DFT results

Fr2SnI4 [I4/mmm], (100) surface, 9.2 Å film by HISS → calculated minimum direct band gap 1.947 eV